Computed values

amorphous In-Ga oxide (In:Ga = 2:1), Ga atom (neighbours O at 1.89, 1.89, 1.90 and 2.16 Å; H at 1.69 Å; nearest metal Ga at 3.09 Å; 1.69 Å from the defect) at interstitial H (charge -1; as H on metal; nearest metals Ga at 1.7 Å, In at 2.2 Å, In at 2.8 Å, Ga at 2.9 Å and Ga at 3.1 Å); r²SCAN (remark: not checked against measurements; a learned potential made the glass; the structure isn't a minimum in HSE06; usually not the lowest form at this charge; without the cell's charged background, about 0.2 eV higher per unit of positive charge; with the core hole its sign may differ); initial-state Ga 1s binding energy relative to the average for gallium in the defect-free film -0.17 eV; initial-state Ga 1s core-level binding energy shift relative to the same atom in the defect-free structure -0.23 eV
amorphous-phase InGaZnO$_{4}$, Ga atom (bonded to 4 O; 2.04 Å from the defect) at an O vacancy (charge +2; the missing O was bonded to 1 In, 1 Ga and 2 Zn; nearest metals Zn at 1.9 Å, Ga at 2.0 Å, Zn at 2.4 Å, In at 2.5 Å and Ga at 3.2 Å); r²SCAN (remark: not checked against measurements; a learned potential made the glass; without the cell's charged background, about 0.2 eV higher per unit of positive charge; with the core hole its sign may differ); initial-state Ga 1s binding energy relative to the average for gallium in the defect-free film 0.23 eV; initial-state Ga 1s core-level binding energy shift relative to the same atom in the defect-free structure 0.10 eV